Simulation summary

crystal & case & theory & remark & result \\
\hline
gas-phase reaction Ru(dmbd)(CO)3 → Ru(CO)3 + dmbd & dmbd: 2,3-dimethylbutadiene & r2SCAN+rVV10//PBE0-D3(BJ) & not checked against measurements & enthalpy of reaction at 298 K 286.6 kJ/mol \\
gas-phase reaction CH3N(CH3)CH2CHNCH3 → HN(CH3)2 + CH3NCCH2 & - & optB88-vdW//PBE0-D3(BJ) & not checked against measurements & enthalpy of reaction at 298 K 83.7 kJ/mol \\
the gas-phase reaction Si(CH3)3(OCH3) + SiH(OSiH3)3 → SiH(CH3)3 + Si(OCH3)(OSiH3)3 & second reactant: a molecular model of a hydride; surface modeled: silica & r2SCAN-D4//ωB97X-D3(BJ) & not checked against measurements & ΔH$_{rxn}$ at 298 K -16.6 kJ/mol \\
gas-phase reaction AlH2(iBu) → AlH3 + Me2C=CH2 & - & ωB97M(2)//PBE0-D3(BJ) & not checked against measurements & enthalpy of reaction at 298 K 102.7 kJ/mol \\
gas-phase reaction IrCl(PF3)2 + SiH4 → IrH(PF3)2 + SiH3Cl & - & PBE0-D3(BJ) & not checked against measurements & enthalpy of reaction at 298 K 42.1 kJ/mol; ΔS$_{rxn}$ at 298 K and 1 bar 33 J/(mol K) \\
gas-phase reaction Sc(Me-amd)Cp2 → ScCp2 + Me-amd & Me-amd: N,N'-dimethylacetamidinate & PBE0-D3(BJ) & not checked against measurements & enthalpy of reaction at 298 K 420.9 kJ/mol; ΔS$_{rxn}$ (298 K, 1 bar) 209 J/(mol K) \\
gas-phase reaction Al(CH3O)I2 → AlI2 + CH3O & - & rev-vdW-DF2//PBE0-D3(BJ) & not checked against measurements & enthalpy of reaction at 298 K 422.7 kJ/mol \\
gas-phase reaction GeMe3(NiPr2) → GeHMe3 + iPrN=CMe2 & - & ωB97M-V//PBE0-D3(BJ) & not checked against measurements & enthalpy of reaction at 298 K 70.7 kJ/mol; Gibbs free energy of reaction at 298 K and 1 bar 13 kJ/mol; Gibbs free energy of reaction at 500 K and 1 bar -26 kJ/mol; Gibbs free energy of reaction at 700 K and 1 bar -64 kJ/mol \\
the gas-phase protolysis RhF6 + HI → RhF5I + HF & - & ωB97M-V//ωB97X-D3(BJ) & this method missed its lab check on transition metals' reaction enthalpies; spin-contaminated; a ground state's spin is unsure & ΔH$_{rxn}$ at 298 K -192.3 kJ/mol; ΔG$_r$ at 1 bar and 100 °C -200.2 kJ/mol; ΔG$_r$ at 1 bar and 200 °C -201.9 kJ/mol; ΔG$_r$ at 1 bar and 300 °C -203.6 kJ/mol; ΔG$_r$ at 1 bar and 400 °C -205.2 kJ/mol \\
gas-phase reaction cyclo[C(CH3)(SiH3)CHCHCHCH] → cyclo[C(CH2)CHCHCHCH] + SiH4 & - & r2SCAN-D4//PBE0-D3(BJ) & not checked against measurements & enthalpy of reaction at 298 K 113.0 kJ/mol \\
gas-phase reaction GaH2(SMe) → GaH + MeSH & - & CCSD(T)//PBE0-D3(BJ) & not checked against measurements & enthalpy of reaction at 298 K 148.4 kJ/mol \\
gas-phase reaction Hf(N(CH3)2)4 + Si(OH)(NH2)3 → Hf(OSi(NH2)3)(N(CH3)2)3 + HN(CH3)2 & second reactant: a molecular model of a silanol on nitride; surface modeled: silicon nitride & PBE0-D3(BJ)//ωB97X-D3(BJ) & not checked against measurements; the new group bends back onto the metal, which a surface may not allow & ΔH$_{rxn}$ at 298 K -90.9 kJ/mol \\